| Compound | Space group | Case | Theory | Density of states within about 0.4 eV of the Fermi energy [states/eV per atom] |
|---|---|---|---|---|
| A15 AuNb3 | - | - | MGGAC | 1.165 |
| monoclinic Pt2Te | C2/m, no. 12 | Pd substituting for Pt (8-fold site), 1 of 24 replaced | HSE | 0.368 |